Computed values

| compound | case | functional | remark | result |
|---|---|---|---|---|
| amorphous InGaO_x (In/Ga = 1/2) | O atom (bonded to 3 Ga at 1.87 to 2.05 Å), sample 5, generated by quenching, no defect introduced | HSE06 on r²SCAN geometries | such values missed their lab check; a learned potential made the glass | C_Q(¹⁷O) 4.88 MHz |
| amorphous In-Ga-Zn oxide (In:Ga:Zn = 4:1:1) | O atom (of a hydroxyl; neighbours Zn at 2.06 Å (which has 4 O), In at 2.28 Å (6 O), In at 2.32 Å (5 O); H at 0.969 Å; 0.97 Å from the defect) at interstitial H (charge -1; as a hydroxyl; nearest metals Zn at 2.4 Å, In at 2.6 Å, In at 2.7 Å, In at 3.0 Å and In at 3.3 Å) | HSE06 on r²SCAN geometries | such values missed their lab check; a learned potential made the glass; metals trap two of the electrons, and in HSE06 such forms are almost never as stable as charge +1; includes a lasting rearrangement of the glass | C_Q(¹⁷O) -5.71 MHz; electric field gradient asymmetry parameter 0.84 |
| amorphous mixed oxide of indium, gallium and zinc in the atomic proportions 1:2:1 | O atom (bonded to 3 In and 1 Zn; 2.81 Å from the defect) at an O vacancy holding two H (charge 0; as two H on metals; the missing O was bonded to 2 Ga and 1 Zn; nearest metals Zn at 1.7 Å, Ga at 1.9 Å, Ga at 2.1 Å, Ga at 3.1 Å and Zn at 3.3 Å) | r2SCAN | such values missed their lab check; a learned potential made the glass | C_Q(¹⁷O) 2.42 MHz; electric field gradient asymmetry parameter 0.72 |
| amorphous InGaO_x (In/Ga = 1/1) | O atom (bonded to 3 In and 1 Ga; to 2 In and 1 Ga without the defect; 3.65 Å from the defect) at an O vacancy (charge +2; the missing O was bonded to 3 In and 1 Ga; nearest metals In at 2.4 Å, In at 2.4 Å, Ga at 2.5 Å, In at 2.6 Å and Ga at 3.1 Å) | r2SCAN | such values missed their lab check; a learned potential made the glass; includes a lasting rearrangement of the glass | C_Q(¹⁷O) -2.23 MHz; electric field gradient asymmetry parameter 0.74 |
| amorphous GaZnO_x (Ga/Zn = 1/2) | O atom (bonded to 2 Ga and 1 Zn; to 2 Ga and 2 Zn without the defect; 2.12 Å from the defect) at interstitial H (charge -1; as a hydroxyl; nearest metals Ga at 2.5 Å, Zn at 2.6 Å, Ga at 2.7 Å, Zn at 2.7 Å and Zn at 2.7 Å) | HSE06 on r²SCAN geometries | such values missed their lab check; a learned potential made the glass; metals trap two of the electrons, and in HSE06 such forms are almost never as stable as charge +1 | C_Q(¹⁷O) 4.28 MHz |
| amorphous In-Ga-Zn oxide (In:Ga:Zn = 3:1:1) | O atom (bonded to 2 In and 1 Ga; 2.15 Å from the defect) at interstitial H (charge -1; as H on metal; nearest metals In at 1.8 Å, In at 1.9 Å, In at 3.1 Å, In at 3.3 Å and Ga at 3.4 Å) | LAK on r²SCAN geometries | such values missed their lab check; a learned potential made the glass; usually not the lowest form at this charge | C_Q(¹⁷O) 4.18 MHz |
| amorphous mixed oxide of indium, gallium and zinc in the atomic proportions 1:4:1 | O atom (bonded to 2 In and 2 Ga at 1.90 to 2.46 Å), sample 5, generated by quenching, no defect introduced | HSE06 on r²SCAN geometries | such values missed their lab check; a learned potential made the glass | C_Q(¹⁷O) 2.31 MHz |
| amorphous InGaO_x (In/Ga = 3/1) | O atom (bonded to 2 In and 1 Ga; 3.72 Å from the defect) at interstitial H (charge +1; as a hydroxyl; nearest metals Ga at 2.5 Å, In at 2.5 Å, In at 2.6 Å, In at 2.6 Å and In at 3.1 Å) | LAK on r²SCAN geometries | such values missed their lab check; a learned potential made the glass | C_Q(¹⁷O) 3.93 MHz |
| amorphous mixed oxide of indium, gallium and zinc in the atomic proportions 3:1:2 | O atom (bonded to 3 In and 1 Zn; 3.58 Å from the defect) at an O vacancy (charge 0; the missing O was bonded to 3 In and 1 Ga; nearest metals In at 1.5 Å, Ga at 1.8 Å, In at 2.3 Å, In at 2.4 Å and Zn at 3.0 Å) | HSE06 on r²SCAN geometries | such values missed their lab check; a learned potential made the glass; it may ionize in a larger cell | C_Q(¹⁷O) -3.68 MHz |
| amorphous In-Ga-Zn oxide (In:Ga:Zn = 2:1:3) | O atom (bonded to 4 Zn at 1.86 to 2.14 Å), defect-free, quenched sample 3 | r2SCAN | such values missed their lab check; a learned potential made the glass | C_Q(¹⁷O) 2.38 MHz; electric field gradient asymmetry parameter 0.77 |
| amorphous GaZnO_x (Ga/Zn = 1/1) | O atom (bonded to 2 Ga and 1 Zn; 3.60 Å from the defect) at an O vacancy with one H 3.9 Å away (charge -1; as H on metal; the missing O was bonded to 3 Ga; the metals nearest to the vacant site are Ga at 1.3 Å, Ga at 1.5 Å, Zn at 1.8 Å, Zn at 3.2 Å and Zn at 3.3 Å) | LAK on r²SCAN geometries | such values missed their lab check; a learned potential made the glass; metals trap two of the electrons | C_Q(¹⁷O) 5.10 MHz |
| amorphous InGaO_x (In/Ga = 1/5) | O atom (bonded to 3 Ga; 2.45 Å from the defect) at interstitial H (charge -1; as H on metal; nearest metals Ga at 1.6 Å, Ga at 1.9 Å, Ga at 2.6 Å, Ga at 2.9 Å and Ga at 3.0 Å) | r2SCAN | such values missed their lab check; a learned potential made the glass; usually not the lowest form at this charge | C_Q(¹⁷O) 6.29 MHz; electric field gradient asymmetry parameter 0.77 |
| amorphous In-Ga-Zn oxide (In:Ga:Zn = 1:3:6) | O atom (bonded to 1 Ga and 3 Zn; to 1 Ga and 2 Zn without the defect; 3.35 Å from the defect) at interstitial H (charge +1; as a hydroxyl; nearest metals Zn at 2.3 Å, Zn at 2.4 Å, Zn at 2.5 Å, Zn at 2.6 Å and In at 2.8 Å) | LAK on r²SCAN geometries | such values missed their lab check; a learned potential made the glass; includes a lasting rearrangement of the glass | C_Q(¹⁷O) 2.26 MHz |
| amorphous mixed oxide of indium, gallium and zinc in the atomic proportions 2:1:2 | O atom (bonded to 4 Zn at 1.92 to 1.98 Å), sample 6, generated by quenching, no defect introduced | HSE06 on r²SCAN geometries | such values missed their lab check; a learned potential made the glass | C_Q(¹⁷O) -1.47 MHz |
| amorphous In-Zn oxide (In:Zn = 1:5) | O atom (bonded to 1 In and 3 Zn; 3.61 Å from the defect) at interstitial H (charge -1; as a hydroxyl; nearest metals Zn at 2.4 Å, Zn at 2.4 Å, Zn at 2.7 Å, Zn at 2.7 Å and Zn at 3.0 Å) | LAK on r²SCAN geometries | such values missed their lab check; a learned potential made the glass; it may ionize in a larger cell; metals trap two of the electrons, and in HSE06 such forms are almost never as stable as charge +1; includes a lasting rearrangement of the glass | C_Q(¹⁷O) 2.52 MHz |
| amorphous GaZnO_x (Ga/Zn = 2/1) | O atom (bonded to 2 Ga and 1 Zn; 3.28 Å from the defect) at interstitial H (charge -1; as a hydroxyl; nearest metals Ga at 2.3 Å, Zn at 2.4 Å, Ga at 2.5 Å, Ga at 2.5 Å and Zn at 2.7 Å) | LAK on r²SCAN geometries | such values missed their lab check; a learned potential made the glass; metals trap two of the electrons; includes a lasting rearrangement of the glass | C_Q(¹⁷O) 5.45 MHz |
| amorphous In-Ga-Zn oxide (In:Ga:Zn = 1:1:2) | O atom (bonded to 3 In; 3.54 Å from the defect) at interstitial H (charge -1; as H on metal; nearest metals Ga at 1.7 Å, In at 1.9 Å, Zn at 2.8 Å, Zn at 2.9 Å and Zn at 3.2 Å) | HSE06 on r²SCAN geometries | such values missed their lab check; a learned potential made the glass; usually not the lowest form at this charge | C_Q(¹⁷O) 6.12 MHz |
| amorphous mixed oxide of indium, gallium and zinc in the atomic proportions 10:1:1 | O atom (bonded to 3 In; 2.89 Å from the defect) at interstitial H (charge +1; as a hydroxyl; nearest metals In at 2.4 Å, In at 2.6 Å, In at 2.7 Å, In at 2.8 Å and In at 3.1 Å) | HSE06 on r²SCAN geometries | such values missed their lab check; a learned potential made the glass; the sign means little, as η is near 1 | C_Q(¹⁷O) 4.70 MHz |
| amorphous In-Ga-Zn oxide (In:Ga:Zn = 3:2:1) | O atom (bonded to 2 In and 1 Ga; to 2 In and 2 Ga without the defect; 3.36 Å from the defect) at an O vacancy holding two H (charge +2; as one H on metal and a hydroxyl; the missing O was bonded to 1 In, 1 Ga and 1 Zn; nearest metals Zn at 1.9 Å, Ga at 1.9 Å, In at 2.3 Å, Ga at 3.3 Å and In at 3.7 Å) | LAK on r²SCAN geometries | such values missed their lab check; a learned potential made the glass | C_Q(¹⁷O) 4.33 MHz |
| amorphous InZnO_x (In/Zn = 1/1) | O atom (bonded to 3 In and 1 Zn; 3.74 Å from the defect) at interstitial H (charge +1; as a hydroxyl; nearest metals Zn at 2.2 Å, In at 2.6 Å, In at 2.7 Å, In at 2.7 Å and In at 2.9 Å) | r2SCAN | such values missed their lab check; a learned potential made the glass | C_Q(¹⁷O) -3.10 MHz; electric field gradient asymmetry parameter 0.60 |
| amorphous GaZnO_x (Ga/Zn = 5/1) | O atom (bonded to 3 Ga at 1.87 to 1.89 Å), sample 7, generated by quenching, no defect introduced | HSE06 on r²SCAN geometries | such values missed their lab check; a learned potential made the glass | C_Q(¹⁷O) 6.06 MHz |
| amorphous mixed oxide of indium, gallium and zinc in the atomic proportions 2:3:1 | O atom (bonded to 2 Ga and 1 Zn; 3.10 Å from the defect) at an O vacancy (charge +2; the missing O was bonded to 1 In and 2 Ga; nearest metals Ga at 2.3 Å, Ga at 2.4 Å, In at 2.6 Å, Zn at 2.8 Å and Ga at 3.1 Å) | r2SCAN | such values missed their lab check; a learned potential made the glass; includes a lasting rearrangement of the glass; the sign means little, as η is near 1 | C_Q(¹⁷O) -4.11 MHz; electric field gradient asymmetry parameter 0.99 |
| amorphous In-Zn oxide (In:Zn = 1:3) | O atom (bonded to 4 Zn; 3.70 Å from the defect) at interstitial H (charge -1; as a hydroxyl; nearest metals In at 2.4 Å, In at 2.5 Å, Zn at 2.6 Å, Zn at 2.8 Å and In at 3.0 Å) | r2SCAN | such values missed their lab check; a learned potential made the glass; it may ionize in a larger cell; metals trap two of the electrons, and in HSE06 such forms are almost never as stable as charge +1 | C_Q(¹⁷O) 3.12 MHz; electric field gradient asymmetry parameter 0.23 |
| amorphous Ga-Zn oxide (Ga:Zn = 1:5) | O atom (bonded to 1 Ga and 3 Zn; 3.20 Å from the defect) at interstitial H (charge -1; as a hydroxyl; nearest metals Zn at 2.5 Å, Zn at 2.6 Å, Zn at 2.7 Å, Zn at 2.8 Å and Zn at 2.9 Å) | HSE06 on r²SCAN geometries | such values missed their lab check; a learned potential made the glass; metals trap two of the electrons, and in HSE06 such forms are almost never as stable as charge +1; includes a lasting rearrangement of the glass | C_Q(¹⁷O) -3.51 MHz |
| amorphous InZnO_x (In/Zn = 5/1) | O atom (bonded to 3 In and 1 Zn at 1.98 to 2.23 Å), sample 4, generated by quenching, no defect introduced | r2SCAN | such values missed their lab check; a learned potential made the glass | C_Q(¹⁷O) -2.13 MHz; electric field gradient asymmetry parameter 0.70 |
| amorphous In2O3 (a-In2O3) | O atom (bonded to 4 In; to 3 In without the defect; 3.38 Å from the defect) at an O vacancy with one H 3.8 Å away (charge -1; as H on metal; the missing O was bonded to 3 In; the metals nearest to the vacant site are In at 1.8 Å, In at 1.9 Å, In at 2.2 Å, In at 3.5 Å and In at 3.5 Å) | LAK on r²SCAN geometries | such values missed their lab check; a learned potential made the glass; it may ionize in a larger cell; metals trap two of the electrons, and in HSE06 such forms are almost never as stable as charge +1; the sign means little, as η is near 1 | C_Q(¹⁷O) -2.25 MHz |
| amorphous mixed oxide of indium, gallium and zinc in the atomic proportions 1:3:2 | O atom (bonded to 1 In, 1 Ga and 1 Zn; 2.84 Å from the defect) at an O vacancy holding one H (charge -1; as H on metal; the missing O was bonded to 2 In, 1 Ga and 1 Zn; nearest metals Ga at 2.1 Å, In at 2.2 Å, Zn at 2.2 Å, In at 2.4 Å and Zn at 3.2 Å) | LAK on r²SCAN geometries | such values missed their lab check; a learned potential made the glass; it may ionize in a larger cell; metals trap two of the electrons, and in HSE06 such forms are almost never as stable as charge +1 | C_Q(¹⁷O) 3.14 MHz |
| amorphous mixed oxide of indium, gallium and zinc in the atomic proportions 5:1:6 | O atom (bonded to 1 In and 3 Zn; 2.86 Å from the defect) at interstitial H (charge -1; as H on metal; nearest metals Zn at 1.7 Å, In at 1.9 Å, Zn at 2.2 Å, Zn at 3.3 Å and In at 3.5 Å) | r2SCAN | such values missed their lab check; a learned potential made the glass; usually not the lowest form at this charge | C_Q(¹⁷O) -1.84 MHz; electric field gradient asymmetry parameter 0.76 |
| amorphous InZnO_x (In/Zn = 2/1) | O atom (bonded to 3 In; 3.39 Å from the defect) at an O vacancy (charge +2; the missing O was bonded to 4 In and 1 Zn; nearest metals In at 2.3 Å, In at 2.3 Å, Zn at 2.4 Å, In at 2.4 Å and In at 2.5 Å) | HSE06 on r²SCAN geometries | such values missed their lab check; a learned potential made the glass | C_Q(¹⁷O) 4.04 MHz |
| amorphous InGaO_x (In/Ga = 2/1) | O atom (bonded to 3 In and 1 Ga at 1.96 to 2.28 Å), sample 4, generated by quenching, no defect introduced | HSE06 on r²SCAN geometries | such values missed their lab check; a learned potential made the glass | C_Q(¹⁷O) -2.17 MHz |
| amorphous Ga2O3 (a-Ga2O3) | O atom (bonded to 3 Ga; 3.64 Å from the defect) (the higher in coupling of 2 such) at an O vacancy holding two H (charge +2; as one H on metal and a hydroxyl; the missing O was bonded to 3 Ga; nearest metals Ga at 1.9 Å, Ga at 2.3 Å, Ga at 2.5 Å, Ga at 2.7 Å and Ga at 2.9 Å) | LAK on r²SCAN geometries | such values missed their lab check; a learned potential made the glass | C_Q(¹⁷O) 5.23 MHz |
| amorphous InGaZnO4 (cooled at 270 K/ps) | O atom (bonded to 1 In, 1 Ga and 2 Zn; 2.87 Å from the defect) at an O vacancy holding one H (charge -1; as H on metal; the missing O was bonded to 1 In, 1 Ga and 2 Zn; nearest metals Ga at 1.7 Å, Zn at 1.9 Å, In at 2.1 Å, Zn at 2.2 Å and Zn at 3.4 Å) | LAK on r²SCAN geometries | such values missed their lab check; a learned potential made the glass; metals trap two of the electrons, and in HSE06 such forms are almost never as stable as charge +1 | C_Q(¹⁷O) 3.08 MHz |